SnBi₁₂O₂₀ [I23, no. 197], under uniaxial strain of -2.4% in the [111] direction / MACE-MPA-0 (machine-learned potential) / elastic strain energy: 1.804 meV per atom / applied uniaxial stress (σ > 0 for tension): -1.425 GPa
V6PtMg [Pm-3] / DFT (PBEsol) / calculated bandgap energy: 0.00 eV
Mn₆Se₄TeS [Cm, no. 8] / DFT (r2SCAN) / V/N: 26.3 A^3/atom
InCuAg [I4mm, no. 107], biaxially strained by -1.5% in the (100) plane / DFT (r2SCAN) / length of lattice vector c: 9.259 Å / mass density: 9.414 g/cm^3 / average nearest-neighbor distance: 2.737 Å / minimum first-shell coordination distance d_min of In: 2.778 Å / longest In bond length in the first coordination shell: 3.379 Å / perpendicular strain ε_⊥ along the (100) normal: 3.139 %
V₂HfSrO₈ [C2/m, no. 12] / DFT (r2SCAN) / a: 8.737 Å / b: 5.732 Å / length of lattice vector c: 7.344 Å / mass density: 4.480 g/cm^3 / average nearest-neighbor distance: 1.800 Å / cell angle beta (conventional cell): 91.17 degrees
SrHgCu2As2 [P-3m1] / PET-OMat-S (machine-learned potential) (remark: without LO-TO splitting) / ω_max(Γ): 181 cm⁻¹
iron monophosphide [Cmcm, no. 63] / DFT (PBEsol) / lowest zone-center optical phonon frequency (negative if imaginary): 138.6 cm⁻¹
ZnAuAgMgCa [C222₁, no. 20] / MACE-MPA-0 (machine-learned potential) / formation energy from the elements: -0.42 eV per atom